{"compound": "Mg_Ga at the interface of Al(001) with As-terminated GaAs(001)", "system": "1.56×10¹⁴ per cm²", "method": "DFT-r2SCAN", "remark": "the Fermi level reaches a band edge; an idealized interface; this method failed its lab check on Si and Ge", "change in n-type Schottky barrier height (doped − undoped) [eV]": 0.47}
{"compound": "C49-TiSi2(131)/Si(111):Bi_Si, interface site", "system": "1.3×10¹⁴ per cm²", "method": "DFT-r2SCAN", "remark": "an idealized interface; this method failed its lab check", "change in n-type Schottky barrier height (doped − undoped) [eV]": -0.15}
{"compound": "Sb_Si at the Ti5Si3(10-11)/Si(001) interface", "system": "1.69×10¹⁴ per cm²", "method": "DFT-r2SCAN", "remark": "an idealized interface; this method failed its lab check", "change in n-type Schottky barrier height (doped − undoped) [eV]": -0.02}
{"compound": "P in place of Ge or Si at the interface of C49-TiSi2(010) on Si0.5Ge0.5(001)", "system": "1.62×10¹⁴ per cm²", "method": "DFT-HSE06", "remark": "an idealized interface; the same calculation in r2SCAN failed its lab check", "change in n-type Schottky barrier height (doped − undoped) [eV]": 0.09}
{"compound": "C_Si at the C54-TiSi2(010)/Si(001) interface", "system": "0.67×10¹⁴ per cm²", "method": "DFT-r2SCAN", "remark": "another sort of site lies lower; an idealized interface; this method failed its lab check", "change in n-type Schottky barrier height (doped − undoped) [eV]": 0.03}
{"compound": "O interstitial at the WSi2(110)/Si(111) interface", "system": "0.49×10¹⁴ per cm²", "method": "DFT-r2SCAN", "remark": "another sort of site lies lower; an idealized interface; this method failed its lab check", "change in n-type Schottky barrier height (doped − undoped) [eV]": -0.06}
{"compound": "Y substituting for Ti at the TiSi(001)/Si(111) interface", "system": "0.49×10¹⁴ per cm²", "method": "DFT-r2SCAN", "remark": "an idealized interface; this method failed its lab check", "change in n-type Schottky barrier height (doped − undoped) [eV]": 0.02}
{"compound": "H interstitial at the Ti5Si3(10-11)/Si(001) interface", "system": "1.69×10¹⁴ per cm²", "method": "DFT-r2SCAN", "remark": "an idealized interface; this method failed its lab check", "change in n-type Schottky barrier height (doped − undoped) [eV]": -0.01}
{"compound": "Se in place of Si at the interface of TiSi(010) on Si(110)", "system": "0.8×10¹⁴ per cm²", "method": "DFT-r2SCAN", "remark": "an idealized interface; this method failed its lab check", "change in n-type Schottky barrier height (doped − undoped) [eV]": -0.02}
{"compound": "Zn substituting for Ga at the Pd(001)/GaAs(001) interface", "system": "1.56×10¹⁴ per cm²", "method": "DFT-HSE06", "remark": "a coarse k-mesh; an idealized interface; the same calculation in r2SCAN failed its lab check on Si and Ge", "change in n-type Schottky barrier height (doped − undoped) [eV]": 0.38}
{"compound": "interfacial Mg_In in TiN(001)/InP(001)", "system": "1.43×10¹⁴ per cm²", "method": "DFT-HSE06", "remark": "a nearly equal site gives another shift; the Fermi level reaches a band edge; a coarse k-mesh; a lone dopant may differ; an idealized interface; the same calculation in r2SCAN failed its lab check on Si and Ge", "change in n-type Schottky barrier height (doped − undoped) [eV]": 0.76}
{"compound": "Hf substituting for Ni at the NiSi(100)/Si(111) interface", "system": "1.3×10¹⁴ per cm²", "method": "DFT-r2SCAN", "remark": "another sort of site lies lower; an idealized interface; this method failed its lab check", "change in n-type Schottky barrier height (doped − undoped) [eV]": 0.08}
{"compound": "In_Si at the TiSi(001)/Si(111) interface", "system": "1.95×10¹⁴ per cm²", "method": "DFT-HSE06", "remark": "a nearly equal site gives another shift; an idealized interface; the same calculation in r2SCAN failed its lab check", "change in n-type Schottky barrier height (doped − undoped) [eV]": 0.37}
{"compound": "O as an interstitial at the interface of CoSi2(001) on Si(001), with half a plane of Co", "system": "0.84×10¹⁴ per cm²", "method": "DFT-r2SCAN", "remark": "an idealized interface; this method failed its lab check", "change in n-type Schottky barrier height (doped − undoped) [eV]": -0.02}
{"compound": "Ti substituting for Ni at the NiGe(101)/Ge(111) interface", "system": "1.79×10¹⁴ per cm²", "method": "DFT-r2SCAN", "remark": "the Fermi level reaches a band edge; an idealized interface; this method failed its lab check", "change in n-type Schottky barrier height (doped − undoped) [eV]": 0.08}
{"compound": "Pd(001)/GaN(0001) interface with Be on the Ga site", "system": "0.71×10¹⁴ per cm²", "method": "DFT-r2SCAN", "remark": "an idealized interface; this method failed its lab check on Si and Ge", "change in n-type Schottky barrier height (doped − undoped) [eV]": -0.02}
{"compound": "S in place of As at the interface of Au(001) on GaAs(001)", "system": "0.78×10¹⁴ per cm²", "method": "DFT-r2SCAN", "remark": "an idealized interface; this method failed its lab check on Si and Ge", "change in n-type Schottky barrier height (doped − undoped) [eV]": -0.15}
{"compound": "Sn in place of Ge at the interface of NiGe(001) on Ge(001)", "system": "1.03×10¹⁴ per cm²", "method": "DFT-r2SCAN", "remark": "the Fermi level reaches a band edge; an idealized interface; this method failed its lab check", "change in n-type Schottky barrier height (doped − undoped) [eV]": 0.00}
{"compound": "NiSi(001)/Si(001) interface with interstitial O", "system": "1.12×10¹⁴ per cm²", "method": "DFT-r2SCAN", "remark": "another sort of site lies lower; an idealized interface; this method failed its lab check", "change in n-type Schottky barrier height (doped − undoped) [eV]": 0.01}
{"compound": "H interstitial at the 7-fold CoSi2(001)/Si(001) interface", "system": "1.69×10¹⁴ per cm²", "method": "DFT-HSE06", "remark": "an idealized interface; the same calculation in r2SCAN failed its lab check", "change in n-type Schottky barrier height (doped − undoped) [eV]": -0.01}
{"compound": "Al substituting for Ge or Si at the NiSi0.5Ge0.5(010)/Si0.5Ge0.5(001) interface", "system": "0.81×10¹⁴ per cm²", "method": "DFT-r2SCAN", "remark": "the Fermi level reaches a band edge; an idealized interface; this method failed its lab check", "change in n-type Schottky barrier height (doped − undoped) [eV]": 0.01}
{"compound": "P_Ge at the NiGe(101)/Ge(111) interface", "system": "1.79×10¹⁴ per cm²", "method": "DFT-r2SCAN", "remark": "an idealized interface; this method failed its lab check", "change in n-type Schottky barrier height (doped − undoped) [eV]": 0.03}
{"compound": "untwinned (type-A) CoSi2(111)/Si(111) heterointerface with N atoms occupying Si sites", "system": "1.95×10¹⁴ per cm²", "method": "DFT-HSE06", "remark": "another sort of site lies lower; an idealized interface; the same calculation in r2SCAN failed its lab check", "change in n-type Schottky barrier height (doped − undoped) [eV]": 0.23}
{"compound": "S in place of Ge or Si at the interface of Ti5Si3(0001) on Si0.5Ge0.5(111)", "system": "0.63×10¹⁴ per cm²", "method": "DFT-r2SCAN", "remark": "another sort of site lies lower; an idealized interface; this method failed its lab check", "change in n-type Schottky barrier height (doped − undoped) [eV]": -0.01}
{"compound": "In in place of Si at the interface of Ti5Si3(10-11) on Si(001)", "system": "0.56×10¹⁴ per cm²", "method": "DFT-r2SCAN", "remark": "another sort of site lies lower; an idealized interface; this method failed its lab check", "change in n-type Schottky barrier height (doped − undoped) [eV]": 0.11}
{"compound": "B_Si substitutional impurity at the TiN(111)∥Si(111) interface", "system": "0.65×10¹⁴ per cm²", "method": "DFT-r2SCAN", "remark": "an idealized interface; this method failed its lab check", "change in n-type Schottky barrier height (doped − undoped) [eV]": 0.05}
{"compound": "C_Si substitutional impurity at the CoSi2(110)∥Si(110) interface", "system": "1.59×10¹⁴ per cm²", "method": "DFT-r2SCAN", "remark": "another sort of site lies lower; a lone dopant may differ; an idealized interface; this method failed its lab check", "change in n-type Schottky barrier height (doped − undoped) [eV]": 0.02}
{"compound": "C49-TiSi2(131)/Si(111):Se_Si, interface site", "system": "1.3×10¹⁴ per cm²", "method": "DFT-HSE06", "remark": "a nearly equal site gives another shift; an idealized interface; the same calculation in r2SCAN failed its lab check", "change in n-type Schottky barrier height (doped − undoped) [eV]": -0.47}
{"compound": "C substituting for N at the TiN(111)/GaN(10-10) interface", "system": "0.76×10¹⁴ per cm²", "method": "DFT-r2SCAN", "remark": "an idealized interface; this method failed its lab check on Si and Ge", "change in n-type Schottky barrier height (doped − undoped) [eV]": 0.03}
{"compound": "In_Ge at the TiGe2(010)/Ge(001) interface", "system": "1.24×10¹⁴ per cm²", "method": "DFT-HSE06", "remark": "an idealized interface; the same calculation in r2SCAN failed its lab check", "change in n-type Schottky barrier height (doped − undoped) [eV]": 0.09}
{"compound": "In in place of Si at the interface of MoSi2(110) on Si(111)", "system": "1.95×10¹⁴ per cm²", "method": "DFT-r2SCAN", "remark": "an idealized interface; this method failed its lab check", "change in n-type Schottky barrier height (doped − undoped) [eV]": -0.01}
{"compound": "Al_Si at the C54-TiSi2(311)/Si(111) interface", "system": "0.43×10¹⁴ per cm²", "method": "DFT-r2SCAN", "remark": "an idealized interface; this method failed its lab check", "change in n-type Schottky barrier height (doped − undoped) [eV]": 0.04}